Hf4Ti3N7 in R-3m, substitutional O on the N site (site 1 of 4), 3.57% O-doped
functional: r2SCAN+D3(BJ)-ATM
D(E) averaged from about 0.4 eV below to about 0.4 eV above EF: 0.338 states/eV per atom